First-principles data

With harmonic transition-state theory on RPBE//rev-vdW-DF2, we obtain for *HCOOH → *HCOO + *H on C₂H₅*-precovered Ru(101̄5), 5.9 C₂H₅* nm⁻² (1.35 nm² cell) (remark: the layer rearranges into a lower form than its reference; the layer rearranges into a higher form than its reference, and a lower one may exist; the layer has a lower arrangement that the search missed; the search may have missed a lower arrangement of the layer) a log10 of the backward rate constant in s⁻¹ (300 °C, per site at unit coverages) of 4.5.
With harmonic transition-state theory on r2SCAN+rVV10//rev-vdW-DF2, we obtain for HCOOH* → HCO* + OH* on iridium(211) with a preadsorbed acac layer of 1.6 acac per nm² (1.82 nm² cell, acac: acetylacetonate) (remark: the same calculation in rev-vdW-DF2 missed its lab check on clean surfaces' barriers; the layer rearranges into a lower form than its reference; the layer has a lower arrangement that the search missed; counts from the reactant's rearranged layer; the top may be too high, as its layer is in a higher form than the reactant's; the search may have missed a lower arrangement of the layer) a log10 of the forward rate constant in s⁻¹ (200 °C) of 5.2, a log10 of the forward rate constant in s⁻¹ (300 °C) of 6.3 and a log10 of the forward rate constant in s⁻¹ (400 °C) of 7.2.
With r2SCAN, we obtain for a Zn atom (with a share of the trapped electrons; neighbours O at 2.03, 2.08 and 2.10 Å; nearest metal Zn at 2.44 Å; 1.54 Å from the defect) at an O vacancy (charge 0; the missing O was bonded to 4 Zn; nearest metals Zn at 1.5 Å, Zn at 1.7 Å, Zn at 2.4 Å, Zn at 2.9 Å and Zn at 3.0 Å) in amorphous Ga-Zn-O with Ga:Zn = 1:5 (remark: not checked against measurements; a learned potential made the glass; includes a lasting rearrangement of the glass; with the core hole its sign may differ) an initial-state Zn 1s binding-energy shift (relative to its element's mean in the defect-free film) of 0.60 eV and an initial-state Zn 1s binding-energy shift (relative to the same atom without the defect) of 0.56 eV.
With RPBE//rev-vdW-DF2, we obtain for the reaction Ni(CH2CHCH2)2* → Ni(CH2CHCH2)* + CH2CHCH2* on Ni-terminated δ-Ni2Si(100) (axes b < a < c) precovered with 7.6 H per nm² (1.05 nm² cell) an activation barrier from the adsorbed reactant of 0.04 eV and an energy of the transition state relative to the gas-phase reactant of -0.67 eV.
Calculations on a Ga atom (bonded to 5 O at 1.89 to 2.01 Å) in amorphous Ga-Zn-O with Ga:Zn = 5:1 (defect-free, quenched sample 6) with r2SCAN (remark: such values missed their lab check; a learned potential made the glass) yield a quadrupole coupling C_Q of ⁷¹Ga of 12.9 MHz and a field-gradient asymmetry η of 0.70.
Calculations on H loss from cyclo[CH₂CH₂CH₂CH₂CH₂CH₂]* to the surface, giving cyclo[CH₂CH₂CH₂CH₂CH₂CH]* + H*, on Pt(111) with RPBE//rev-vdW-DF2 yield an energy of the transition state relative to the gas-phase reactant of 1.25 eV.
Calculations on Zn migration by the vacancy mechanism in ZrC (Fm-3m) (on Zr's site, paired with a vacancy of Zr) with PBEsol on r2SCAN geometries (remark: the same calculation in r2SCAN missed its lab check; a lower path may be missing) yield an activation energy of diffusion at a fixed vacancy concentration of 1.27 eV.
Calculations on the hydrogen–tungsten complex (Hᵢ–W_Hf) in monoclinic hafnium dioxide (P2₁/c, monoclinic) (charge 0, spin 1/2, about C1 symmetry, nucleus: Hf with 7 O at 2.04 to 2.26 Å, 3.34 Å from the atom with the most spin) with DD-PBE0 on HSE06 geometries (remark: hardly checked against measurements for such a metal; the isotropic part lacks core polarization) yield an isotropic ¹⁷⁷Hf hyperfine coupling a of 9.44 MHz and an axial ¹⁷⁷Hf hyperfine coupling b (A∥ = a + 2b) of -0.29 MHz.
With one-shot HSE06 on r2SCAN+rVV10 orbitals and geometries, we obtain for an unsupported 6-cation-layer Hf₀.₅Zr₀.₅O₂ (101) slab cleaved from the tetragonal P42/nmc phase (indexed on a 3.6 × 3.6 × 5.2 Å cell, Hf and Zr in alternate planes, bare, doped with 2 Sc for Hf and 1 O vacancy per 45 Å² cell, dopants in the outermost cation layer) (remark: the same calculation in r2SCAN+rVV10 missed its lab check; the doped film is only metastable; the doped film is only metastable with the dopants in the middle; includes a rearrangement of a face with the dopants in the middle) a segregation energy from the film's middle (negative if favorable) of -0.497 eV per Sc.
With HISS, we obtain for a 2H-decorated Si vacancy near the Si₃N₄/Si(001) interface (1.2 Å into the Si from interface 1) (remark: one site in one model; one charge is only metastable; includes a wider rearrangement of the stack; the same calculation in HSE06 missed its lab check) a transition level above valence band of Si (+2/+1) of -0.49 eV, a transition level above valence band of Si (+2/0) of -0.64 eV, a transition level above valence band of Si (+1/0) of -0.80 eV, a transition level above valence band of Si (0/-1) of 2.19 eV and a transition level above valence band of Si (0/-2) of 2.02 eV.
With PBEsol, we obtain for the band of the Si-O stretch of OH bonded to Si (mixed with the bend of OH bonded to Si; motion of the slab's own bonds; the higher in wavenumber of 2 such; one mode per cell) at the reacting site before the step O-H* + SiMe3(NEt2) → O-SiMe2(NEt2)* + CH4 on a-SiO₂ surface at a coverage of 4.1 OH/nm² (1.5 nm² cell) (remark: such values missed their lab check in r2SCAN+rVV10; one small patch, and a learned potential made the glass) a harmonic wavenumber of 1057 cm-1.
Calculations on tantalum on the silicon site (Ta_Si) in zinc-blende Si₀.₅Ge₀.₅ (an ordered alloy, charge 0, spin 1/2, about D2d symmetry, nucleus: Ge with 4 Si at 2.40 Å, 8.21 Å from the atom with the most spin, mean of 8 alike) with HSE06 yield a net spin on the atom (in its Voronoi cell) of 0.001 electrons.